Within r²SCAN, V3MnFe2 (P4/mmm) is found to have an interband contribution to ε2 at 3 eV of 25 and an interband contribution to ε2 at 5 eV of 10.